Calculated properties

compound & case & theory & remark & electron affinity χ [eV] \\
\hline
SnS2 & sheet & r2SCAN+D3(BJ) & - & 5.17 \\
ordered GaSe0.5S0.5 & isolated sheet, bilayer, parallel stacking, S over Se & PBE+D3(BJ) & doubtful & 3.72 \\